r²SCAN ΔSCF on r²SCAN+rVV10 geometries gives a C atom (in C10H10Co2O4; bonded to O and 2 Co, and to Ir of the surface) of reacted dicobalt hexacarbonyl tert-butylacetylene (split into C10H10Co2O4 (on Ir), CO (on Ir and O) and CO2 (with O from the slab, with no bond to the surface)) on Ir(111), with a quarter layer of O in fcc hollows (2×2) (coverage 0.98 per nm²) (remark: not checked against measurements; other products may be lower) a core-level C 1s binding-energy shift (relative to C bonded to O and Co in gaseous CCTBA, after adding the adsorbate-free surface's work function) of -2.04 eV, an initial-state part of the C 1s shift (relative to C bonded to O and Co in gaseous CCTBA, after adding the adsorbate-free surface's work function) of 0.78 eV and a final-state (screening) part of the C 1s shift (relative to C bonded to O and Co in gaseous CCTBA, after adding the adsorbate-free surface's work function) of -2.82 eV.
RPBE ΔSCF on r²SCAN+rVV10 geometries gives a C atom (bonded to 2 H and 2 C; one of 2 alike) of intact adsorbed (benzene)(1,3-cyclohexadiene)ruthenium on O(2×2)/Ru(0001) surface with hcp-site O at 1/4 ML coverage (surface concentration Γ = 0.99 nm⁻²) (remark: not checked against measurements; the hole is probably overscreened in this small cell) a core-level C 1s binding-energy shift (relative to C bonded to 2 H and 2 C in gaseous Ru(C6H6)(chd), after adding the adsorbate-free surface's work function) of -0.31 eV.
HSE06 ΔSCF on r²SCAN+rVV10 geometries predicts that a C atom (in C6H16HfN2; bonded to 3 H and C; one of 2 alike) of the adsorbed product of the step O-Hf(NEtMe)3* + H → O-Hf(NEtMe)2* + HNEtMe (earlier: Hf(NEtMe)4 binds at O-H and loses NEtMe as HNEtMe) on SiO2(101) (α-cristobalite, single SiOH: 4.9 nm⁻²) (surface concentration Γ = 0.61 nm⁻²) (remark: not checked against measurements; the product may have lower forms) has a C 1s core-level shift (CLS) relative to the C atom with 3 H and one C as nearest neighbors in the free Hf(NEtMe)4 molecule of -0.03 eV.
PBEsol ΔSCF on r²SCAN+rVV10 geometries predicts that a C atom (in CH3; bonded to 3 H, and to Al of the surface) of reacted SiHMe3 (split into C2H7Si (on Al and O) and CH3 (on Al)) on clean (0001) face of Al2O3 in the alpha phase (surface concentration Γ = 0.73 nm⁻²) (remark: not checked against measurements; other products may be lower) has a core-level C 1s binding-energy shift (relative to C bonded to 3 H and Si in gaseous SiHMe3) of -1.75 eV.
HSE06 ΔSCF on r²SCAN+rVV10 geometries predicts that a C atom (in C6H15HfN2; bonded to 2 H, N and C) of the adsorbed product of the step O-Hf(NEtMe)3* → O-Hf(NEtMe)(NMeCHMe)* + HNEtMe (earlier: Hf(NEtMe)4 binds at O-H and loses NEtMe as HNEtMe) on hydroxylated monoclinic HfO2(-111), with 2.3 terminal OH and 2.3 bridging OH per nm² (coverage 0.76 per nm²) (remark: not checked against measurements; the product may have lower forms) has a XPS chemical shift of C 1s vs. C bonded to 2 H, N and C in Hf(NEtMe)4(g) of -0.06 eV.
HSE06 ΔSCF on r²SCAN+rVV10 geometries gives a C atom (in C6H10; bonded to 3 H and C; one of 2 alike) of reacted 3-hexyne (turned into C6H10Cl (with Cl from the slab, on Si)) on Si(100)-(2×1), with one Cl on each dimer atom (coverage 0.85 per nm²) (remark: not checked against measurements; other products may be lower) a core-level C 1s binding-energy shift (relative to C bonded to 3 H and C in gaseous hexyne) of -0.71 eV.
r²SCAN ΔSCF on r²SCAN+rVV10 geometries gives a C atom (bonded to 3 H and N; one of 8 alike) of intact adsorbed Ti(NMe2)4 on pristine am-InGaZnO4 surface (surface concentration Γ = 0.86 nm⁻²) (remark: not checked against measurements; one small patch, and a learned potential made the glass; at best metastable, as a reacted form is lower) a C 1s core-level shift (CLS) referenced to C bonded to 3 H and N in a free Ti(NMe2)4 molecule of 0.29 eV, an initial-state part of the C 1s shift (relative to C bonded to 3 H and N in gaseous Ti(NMe2)4) of 1.37 eV and a final-state (screening) part of the C 1s shift (relative to C bonded to 3 H and N in gaseous Ti(NMe2)4) of -1.08 eV.
HSE06 ΔSCF on r²SCAN+rVV10 geometries predicts that a C atom (in C7H7O; bonded to 2 H, O and C) of reacted benzaldehyde (turned into C7H7O (with H from the slab, on Si)) on H-terminated Si0.5Ge0.5(100)-(2×1) (one H per dimer atom) (surface concentration Γ = 0.82 nm⁻²) (remark: not checked against measurements; one random arrangement of the alloy; other products may be lower) has a core-level C 1s binding-energy shift (relative to C bonded to H, O and C in gaseous benzaldehyde) of -2.10 eV.